## initially bare W(110) after adding 14.2 F per nm², one impact of a neutral 15 eV Ar atom, incident along the normal, aimed at a point 0.1 Å from the middle of the widest gap between the top atoms, on a line that passes 1.92 Å from F 1.6 Å above the top and 1.74 Å from F 1.2 Å above the top, slab at 0 K
r2SCAN meta-GGA results
remark: not checked against measurements; one trajectory, not a mean
net energy change of the relaxed slab plus any departed species at rest, relative to the pristine slab and the free projectile: 0.64 eV

## Mo(110) (clean surface), N atom (bonded to H and 2 C, and to Mo of the surface) of intact adsorbed HNEtMe, at a coverage of 0.89/nm²
r2SCAN ΔSCF on r2SCAN+rVV10 geometries results
remark: its lab check passed, but had no case like this
BE(N 1s) relative to the Fermi edge with single-line experimental calibration: 399.90 eV

## Rh(111)-supported Zn6 cluster, most stable configuration found, no reaction with the surface
DFT (PBEsol) results
remark: the same calculation in r2SCAN+rVV10 missed its lab check; a larger cell may hold a lower, longer shape
per-atom dissociation energy of the supported cluster into isolated adatoms: 0.18 eV
energy cost of splitting off one atom as an isolated adatom: 0.37 eV
energy per metal atom referenced to the bulk phase of the metal: -0.61 eV
average binding energy per atom of the supported cluster, free-atom reference (positive = bound): 2.19 eV
ΔE of fission into supported clusters of size 4 and 2: 0.62 eV
ΔE of fission into supported clusters of size 3 and 3: 0.51 eV

## BN [F4̄3m], N recoil, 32.6 eV transferred to an atom coordinated to 4 B, single event, 184 atoms per cell, 0 K, initial momentum along [-0.08 -1 -0.75], 33° off the direction to a bonded atom, N lying 2.5 Å downrange at a lateral offset of 0.4 Å
RPBE on r2SCAN geometries results
remark: not checked against measurements
maximum potential energy along the trajectory relative to the perfect crystal: 25.40 eV

## MgZnO₂:Ce (space group Pmc2₁) with Ce substituting 6.25% of Mg, [Ce_Mg] = 1.3×10²¹ cm⁻³, ordered alloy phase, periodic dopants in the neutral charge state, undoped r2SCAN lattice vectors, spin-orbit effects omitted
TASK on r2SCAN geometries results
remark: not checked against measurements
percentage contribution of cerium to the conduction band minimum (CBM): 5.0 %
E_c(minority spin) − E_c(majority spin): 0.037 eV

## boron substituted on a Si site at the CSL interface between C54-type TiSi₂(001) and bcc Ta(110), area per solute atom 1.18 nm², surface unit cell ratio 6:15, rotation angle 10.7°, Ta strain 1.6% and 0.2%, axis convention a < b < c
DFT (PBEsol) results
remark: not checked against measurements; an idealized interface, with no sites tried inside the Ta; may depend strongly on the coverage
lowest segregation energy, referenced to a substitutional site in bulk TiSi₂ (negative values favour segregation): -1.61 eV

## antiparallel bilayer of GaSe-type AlSe on SnS2 midway between AbC AccA and AbC BaaB stacking, atomic planes listed from the bottom, A/B/C for anions, layers strained to share one in-plane unit cell
rev-vdW-DF2 results
remark: not checked against measurements; sensitive to the choice of valence shells
energy relative to AbC AccA stacking: 18.70 meV per unit cell
interlayer distance between facing atomic planes: 3.220 Å

## zinc-blende CdTe [F-43m], N on Te's site
r2SCAN+rVV10 with HSE06 band edges results
remark: this method missed its lab check
highest stable defect charge state: 0.00 e
lowest stable defect charge state: -1 e

## a Si vacancy near the interface of pseudomorphic Si on Si0.75Ge0.25(001), 2.0 Å into the Si from interface 1, at a site bonded to 4 Si
HSE06 hybrid DFT results
remark: one site in one model; a nearby site is lower; a lower state of another sort isn't counted; this method missed its lab check
effective correlation energy U_eff at charge state +1: 0.14 eV
effective correlation energy U_eff at charge state 0: 0.58 eV
effective correlation energy U_eff at charge state -1: 0.25 eV

## baddeleyite (ZrO₂), rhodium substituting for zirconium, charge -2, spin 1/2, about C1 symmetry, nucleus: O with 3 Zr at 2.04 to 2.20 Å, 4.63 Å from the atom with the most spin
HSE06 hybrid DFT results
remark: this charge is never the stable one
¹⁷O principal hyperfine coupling constant (smallest in magnitude): -0.78 MHz
oxygen-17 hyperfine interaction tensor eigenvalue with the middle absolute value: -0.85 MHz
largest-magnitude principal value of the ¹⁷O hyperfine tensor: -2.81 MHz
core-polarization contribution to the ¹⁷O isotropic hyperfine coupling constant: 0.47 MHz

## decomposition of adsorbed SiHOC(CF₃)(CHC(CF₃)(O)) to adsorbed hfac and SiH on Ir(100), hfac: hexafluoroacetylacetonate
harmonic transition-state theory on RPBE//rev-vdW-DF2 results
base-10 logarithm of the forward reaction rate constant in s⁻¹ at 200 °C: 8.5
base-10 logarithm of the forward reaction rate constant in s⁻¹ at 300 °C: 9.3
base-10 logarithm of the forward reaction rate constant in s⁻¹ at 400 °C: 9.8
log10 of the site-normalized backward rate constant in s⁻¹ at unit coverages, 300 °C: 2.4

## reaction Hf(HN(CH3)2)(N(CH3)2)(NH2)(Cp)* → Hf(N(CH3)2)(NH2)(Cp)* + HN(CH3)2* on Hf/N-terminated HfN(100)
RPBE//rev-vdW-DF2 results
remark: the barrier may be far too high, as the path may not begin at the reactant's lowest pose; no saddle, as the path falls straight to the products
activation energy along the proposed path, from the adsorbed reactant: 0.04 eV

## amorphous-phase InGaZnO₄, O atom (bonded to 1 In, 1 Ga and 1 Zn; 3.62 Å from the defect) at an O vacancy with one H 4.0 Å away (charge -1; as H on metal; the missing O was bonded to 1 In, 1 Ga and 1 Zn; the metals nearest to the vacant site are Ga at 1.4 Å, In at 1.7 Å, Zn at 2.2 Å, Zn at 3.3 Å and In at 3.5 Å)
LAK on r2SCAN geometries results
remark: such values missed their lab check; a learned potential made the glass; metals trap two of the electrons, and in HSE06 such forms are almost never as stable as charge +1
¹⁷O quadrupole coupling C_Q (eQV_zz/h): 4.22 MHz

## 4H-SiC [P63mc], Hg on Si's site, 4H polytype, charge -1, spin 1/2, on the hexagonal site of Si, about C1 symmetry, nucleus: C with 4 Si at 1.88 to 1.89 Å, 2.87 Å from the atom with the most spin
HSE06 hybrid DFT results
isotropic ¹³C hyperfine coupling constant: 13.3 MHz
¹³C anisotropic hyperfine parameter b (A∥ = a + 2b): 7.97 MHz
spin-up minus spin-down electron count in the atom's Voronoi cell: 0.068 electrons
s-orbital spin population in the atom's PAW sphere: 0.003 electrons
p-projected spin magnetization within the atom's PAW sphere: 0.043 electrons

## amorphous multicomponent oxide with In, Ga and Zn cations in a mole ratio of 1:3:6, O atom (neighbours Zn at 1.87 Å (which has 4 O), Zn at 1.90 Å (4 O), Zn at 1.93 Å (4 O); 2.41 Å from the defect) at an O vacancy holding one H (charge +1; as H on metal; the missing O was bonded to 1 Ga and 3 Zn; nearest metals Zn at 1.7 Å, Zn at 2.1 Å, Ga at 2.7 Å, Zn at 2.7 Å and Ga at 3.5 Å)
LAK ΔSCF on r2SCAN geometries results
remark: not checked against measurements; a learned potential made the glass; without the cell's charged background, about 0.2 eV higher per unit of positive charge
ΔE_B(O 1s) with respect to the pristine-film O average: -0.24 eV

## reactant-side complex (gas-phase protolysis, WO(NH₂)₂F₂ + NH₃ → WO(NH₂)₃F + HF), spin multiplicity 1
ωB97X-D3(BJ) results
relative entropy at 298 K and 1 bar (vs. separated reactants): -138.4 J/(mol K)
Hirshfeld partial charge summed over the first reactant's atoms: -0.27 e

## sphalerite (ZnS), sulfur-on-zinc antisite, charge +2, atom: Zn with 3 S at 2.25 to 2.26 Å, 2.9 Å from the defect
r2SCAN meta-GGA results
ground-state Bader charge of Zn: 0.92 e
Zn Bader charge variation ΔQ with respect to the perfect lattice: -0.02 e

## amorphous multicomponent oxide with In, Ga and Zn cations in a mole ratio of 1:4:1, O atom (bonded to 1 In and 2 Ga; 1.96 Å from the defect) at interstitial H (charge +1; as a hydroxyl; nearest metals Ga at 2.4 Å, Zn at 2.5 Å, Ga at 3.1 Å, Ga at 3.2 Å and Ga at 3.3 Å)
r2SCAN meta-GGA results
remark: such values missed their lab check; a learned potential made the glass; includes a lasting rearrangement of the glass
¹⁷O quadrupole coupling C_Q (eQV_zz/h): -3.66 MHz
electric field gradient asymmetry parameter: 0.78

## N on O's site near the interface of amorphous HfO2 on amorphous InGaZn4O7, 0.8 Å into the amorphous InGaZn4O7 from interface 2, at a site bonded to 1 Hf + 1 In + 2 Zn
HSE06 hybrid DFT results
remark: one site in one model; a metastable level; the glass itself may hold the carrier; includes a wider rearrangement of the stack; this method missed its lab check; includes rebonding
energy of the vertical 0 → +1 charge transition level measured from the valence band edge of amorphous InGaZn₄O₇: 0.19 eV
energy gained by relaxing the defect in charge state +1 from the geometry of charge state 0: 2.20 eV
mass-weighted structural difference between the equilibrium geometries in charge states +1 and 0: 15.7 amu^½ Å

## oxygen interstitial near the heterointerface of an amorphous HfO₂ film on amorphous In₃GaZn₂O₈, interface 1, 1.0 Å into a-HfO₂, bonds to 2 Hf + 1 O + 1 Zn (q = +2) and to 1 Hf + 1 In + 1 Zn (q = -2)
HSE06 hybrid DFT results
remark: one site in one model; a metastable level; this method missed its lab check; includes rebonding
energy of the vertical -1 → -2 charge transition level measured from the valence band edge of amorphous In₃GaZn₂O₈: 2.82 eV
energy gained by relaxing the defect in charge state -2 from the geometry of charge state -1: 1.60 eV
energy of the vertical -2 → -1 charge transition level measured from the valence band edge of amorphous In₃GaZn₂O₈: -0.04 eV
energy gained by relaxing the defect in charge state -1 from the geometry of charge state -2: 1.26 eV
mass-weighted structural difference between the equilibrium geometries in charge states -1 and -2: 5.8 amu^½ Å

## Nb_Ni defect 1.4 Å beneath the Al-terminated (100) surface of NiAl
RPBE on rescaled rev-vdW-DF2 geometries results
remark: the same calculation in rev-vdW-DF2 missed its lab check on pure metals; metastable, as a structure with a displaced host atom lies lower
segregation energy relative to the equivalent site 4.3 Å below the surface (negative if this site is favored): -0.95 eV

## clean α-Al₂O₃(0001) surface, Cl atom (bonded to Al of the surface) of intact adsorbed SiH3Cl, at a coverage of 0.73/nm²
r2SCAN ΔSCF on r2SCAN+rVV10 geometries results
remark: its lab check passed, but had no case like this; partly dissociated, with a bond stretched by over 18%; at best metastable, as a reacted form is lower; a bond of the surface opens
Cl 2p3/2 binding energy (referenced to the vacuum level of the adsorbate-free surface, calibrated to one measured line): 204.43 eV

## NbB2 [P6/mmm], H trapped at a vacancy of Nb, H next to 1 B
r2SCAN meta-GGA results
remark: the real crystal is probably full of vacancies, unlike this ideal one
smallest ħω of the three localized H modes in a rigid host lattice: 96 meV
second-lowest of the three local vibrational mode energies of H (host atoms fixed): 118 meV
highest vibrational mode energy ħω of H (host atoms fixed): 182 meV

## reaction Ru(C2H5)Cp(CO)2* → Ru(C2H5)(CO)2* + (Cp)* on Ru(10-15) precovered with 11.8 H per nm², 1.69 nm² surface supercell
harmonic transition-state theory on r2SCAN+rVV10//rev-vdW-DF2 results
remark: the same calculation in rev-vdW-DF2 missed its lab check on clean surfaces' barriers; the barrier may be too high, as the path starts above the reactants' lowest state; DFT didn't follow the whole path; may be too fast, as any rise to the separated fragments isn't counted
base-10 logarithm of the forward reaction rate constant in s⁻¹ at 200 °C: 0.9
base-10 logarithm of the forward reaction rate constant in s⁻¹ at 300 °C: 3.0
base-10 logarithm of the forward reaction rate constant in s⁻¹ at 400 °C: 4.4
log10 of the probability of reaction per impinging gas molecule at 300 °C, provided the layer does not block it: 0.0